First-principles data

| crystal | space group | system | theory | remark | result |
|---|---|---|---|---|---|
| gas-phase dissociative electron attachment e⁻ + GeMe3(OtBu) → GeMe3 + OtBu⁻ | - | - | B2GP-PLYP-D3(BJ)//ωB97X-D3(BJ) | not checked against measurements | thermochemical threshold energy at 0 K 2.28 eV |
| product complex of the gas-phase ligand exchange Rh(C2H4)2(acac) + Al(CH3)3 → Rh(C2H4)2(CH3) + Al(acac)(CH3)2 | - | singlet; acac: acetylacetonate | ωB97X-D3(BJ) | - | entropy at 298 K and 1 bar relative to the separated reactants -189.6 J/(mol K); Rh-Al distance (additional bond between the two reactants) 2.73 Å; Rh-Al Mayer bond order (additional bond between the two reactants) 0.15; Rh-C distance (additional bond between the two reactants) 2.55 Å; Rh-C Mayer bond order (additional bond between the two reactants) 0.21; total Hirshfeld charge on the first reactant's atoms 0.07 e |
| gas-phase ion-pair formation e⁻ + RhMe(CO) → RhMe⁻ + CO⁺ + e⁻ | - | - | CCSD(T)//ωB97X-D3(BJ) | not checked against measurements; some of this molecule's thresholds have a large triples correction; spin-contaminated | thermochemical threshold energy at 0 K 15.20 eV |
| an adlayer of CH3O on Mo(110) | - | 1.12 nm² cell | rev-vdW-DF2 | the surface itself rearranges; at best metastable in rev-vdW-DF2; a forced packing, past saturation | mean formation energy per adsorbate (13.4 per nm², against CH4(g), H2O(g) and H2(g)) 0.79 eV |
| the gas-phase reaction BH2 → BH + H | - | - | a collision-limit estimate on ωB97M(2)//PBE0-D3(BJ) | not checked against measurements | log10 of an upper bound on the high-pressure rate constant in s⁻¹ (200 °C) -23.1; log10 of an upper bound on the high-pressure rate constant in s⁻¹ (300 °C) -16.3; log10 of an upper bound on the high-pressure rate constant in s⁻¹ (400 °C) -11.6 |
| the gas-phase dissociative ionization e⁻ + IrO2Br → IrOBr⁺ + O + 2 e⁻ | - | - | ωB97M-V//ωB97X-D3(BJ) | not checked against measurements | thermochemical threshold energy at 0 K 14.53 eV |
| an isolated pair of neutral O and Tl atoms | - | lowest electronic state found, relative to the separate atoms | scalar-relativistic MP2 | not checked against measurements | interaction energy (0.5 Å apart) 1016.2 eV; interaction energy (0.6 Å apart) 564.1 eV; interaction energy (0.7 Å apart) 326.7 eV |
| YPt2B | P6222 | r2SCAN structure | PBEsol | - | mean Fermi velocity 3.19 ×10⁵ m/s |
| reduced-density amorphous InGaZnO4 (ρ = 5.53 g cm⁻³) | - | O atom (of a hydroxyl; neighbours Ga at 1.95 Å (which has 4 O), Ga at 2.17 Å (5 O), Zn at 2.20 Å (5 O); H at 0.976 Å; 0.98 Å from the defect) at interstitial H (charge +1; as a hydroxyl; nearest metals Ga at 2.4 Å, Ga at 2.6 Å, Zn at 2.6 Å, Zn at 2.9 Å and Ga at 3.0 Å), spectral broadening 1 eV, measured ZnO peak used as the energy calibration standard | LAK with a full core hole on r2SCAN geometries | not checked against measurements; a learned potential made the glass | peak cross-section of the O K-edge absorption (1st of 2 peaks) 1.65 Mb; peak cross-section of the O K-edge absorption (2nd of 2 peaks) 1.05 Mb |
| gas-phase reaction OsCp2 + H2O → OsCp(OH) + CpH | - | - | ωB97M(2)//PBE0-D3(BJ) | not checked against measurements | reaction enthalpy at 298 K 286.0 kJ/mol |
| ZrO2 in the polar orthorhombic Pca2₁ phase with La on 12.5% of the cation sublattice, layered by filling adjacent cation planes ⊥ b in turn, and charge-compensating vacancies on 3.12% of O sites | - | Zr28La4O62 simulation cell under stress-free conditions, homogeneous 180° switching with the roles of the ferroelectric and spacer layers reversed | PBEsol | not checked against measurements | switching barrier 36.3 meV per formula unit; energy of the reversed state relative to the start, with the dopants left in place 29.1 meV per formula unit; spontaneous polarization (half the charge switched along c) 38.3 μC/cm² |
| O vacancy with added H and F near the a-SiO2/a-InGaZnO4 interface (model 2) | - | 6.6 angstroms inside the InGaZnO4 (amorphous) from interface 1 | r²SCAN | one site in one model; one charge is only metastable; the glass itself may hold the carrier; the same calculation in HSE06 missed its lab check | transition level above valence band of amorphous InGaZnO4 (+2/0) 1.93 eV |
| gas-phase dissociative ionization e⁻ + SnCl4(NCMe) → SnCl3(NCMe)⁺ + Cl + 2 e⁻ | - | NCMe: acetonitrile | r2SCAN-D4//ωB97X-D3(BJ) | not checked against measurements | thermochemical threshold energy at 0 K 10.15 eV |
| non-crystalline In–Ga–Zn oxide with [In]:[Ga]:[Zn] = 4:2:3 | - | In atom (bonded to 5 O and 1 H; to 6 O without the defect; 2.23 Å from the defect) at an O vacancy holding one H (charge -1; as H on metal; the missing O was bonded to 3 In and 1 Zn; nearest metals In at 2.2 Å, In at 2.2 Å, Zn at 2.3 Å, In at 2.3 Å and Ga at 3.2 Å) | LAK on r2SCAN geometries | such values missed their lab check, which had only other elements; a learned potential made the glass; it may ionize in a larger cell; metals trap two of the electrons, and in HSE06 such forms are almost never as stable as charge +1 | quadrupole coupling C_Q of ¹¹⁵In 260 MHz |
| hydrogenated amorphous silicon-carbon alloy (a-SiC:H) with 42 at.% H (model composition Si40C44H60) | - | reaction Si-Si + HF → Si-F + H-Si of one molecule with one Si-Si bond, at one 2.4 Å bond picked as typical, with the attacked Si bonded to 1 H, 1 C and 2 Si, and the leaving Si to 3 C and 1 Si at angles of 89°, 111° and 119° to the bond, in the product | r2SCAN+rVV10 | the glass is a bond-switching model | distance from the attacked Si to the leaving Si 3.39 Å; distance from the attacked Si to the molecule's F 1.63 Å; distance from the molecule's F to the transferred H 2.21 Å; distance from the leaving Si to the transferred H 1.50 Å |
| gas-phase dissociation In(NEtMe)3⁺ → In(NEtMe)2 + NEtMe⁺ (rearranged) | - | - | ωB97M-V//ωB97X-D3(BJ) | not checked against measurements | dissociation energy at 0 K 0.79 eV |
| AlH(CH3)2Cl* → AlH(CH3)Cl* + CH3* on Al-terminated θ-CuAl2(001) | - | - | rev-vdW-DF2 | this method puts whole depositions too far uphill; an adsorbate has partly split | reaction energy (each species adsorbed separately) -0.12 eV |
| N_O in amorphous In-Ga-Zn-O (In:Ga:Zn = 1:3:2) | - | O site coordinated by two Ga (1.84, 2.01 Å) and two Zn (1.98, 2.16 Å) in the pristine host, Fermi level at CBM, relative to ½N2 and ½O2 | HISS | a learned potential made the glass; not checked against measurements, and a related check on crystals missed; a single hole may be bound too weakly; one site in one model | formation energy (charge 0) 4.67 eV |
| Σ19 (331)[1-10] STGB in CsCl-type IrAl | - | - | RPBE | not checked against measurements | work of separation 2.48 J/m² |
| gaseous SiMe3(NCO) | - | - | PBE0-D3(BJ) | - | Si-C distance (centre to ligand) 1.863 Å; Si-N distance (centre to ligand) 1.729 Å; intrinsic atomic orbital charge on the central Si 1.33 e; Bader charge on the central Si 2.95 e |
| iridium | #225 | freestanding [110]-oriented nanowire, 1.24 nm in diameter,, 23 atoms per unit cell | r²SCAN | this method missed its lab check on elements' work functions; magnetic here, unlike the bulk, perhaps spuriously | work function 5.29 eV |
| dicobalt phosphide | #62 | - | rev-vdW-DF2 | a lower electronic state may exist | shortest Co-Co distance 2.513 Å; shortest Co-P distance 2.141 Å; shortest P-P distance 3.227 Å |
| the reaction SiH2Cl* → SiH2* + Cl* on Ni/Si-terminated NiSi(111) | - | - | optB88-vdW//rev-vdW-DF2 | not checked against measurements | reaction energy (each species adsorbed separately) -0.46 eV |
| the first transition state in the aqueous cleavage of the Si-Si bond of SiH2-SiH2 in the ring SiH2(SiH2)4 (a cluster model of amorphous silicon) by HF2⁻ | - | 3 further explicit waters, etchant at 1 mol/L, associative path; at this point: Si-F forms and 2 H transfers | ωB97M-V/SMD//B3LYP-D4 | - | Si-Si Wiberg bond order (bond to the leaving group) 0.88; intrinsic atomic orbital charge on the central Si 0.41 e; intrinsic atomic orbital charge on the leaving Si 0.10 e; Si-F Wiberg bond order (forming bond) 0.18 |